Simulation summary

Calculations on CaMg3O12 (space group C2) with HSE06 yield an average nearest-neighbor distance around Ca (CN = 12) of 2.565 Å and an average nearest-neighbor distance around Mg (CN = 12) of 2.468 Å.